Simulation summary

Compound	Symmetry	Case	Theory	Remark	Result
TiNi4Cu	F-43m	at 10 GPa	GGA-PBEsol	-	density of states within about 0.2 eV of the Fermi level 0.610 states/eV per atom
Nb2V3Mo	R-3m	-	mBEEF	doubtful: the average over energy may be far from the value at the Fermi level itself, and can even change the other way	density of states within about 0.2 eV of the Fermi level 0.790 states/eV per atom
Mg2LaAs2	P-3m1	+3% biaxial strain in the (0001) plane	HSE	-	density of states within about 0.2 eV of the Fermi level 0.321 states/eV per atom
MnFeCo3Ni3	C2/m	-	r²SCAN	-	density of states within about 0.2 eV of the Fermi level 0.537 states/eV per atom; spin polarisation near the Fermi level -47.03 %; largest spin moment on one atom 3.491 μB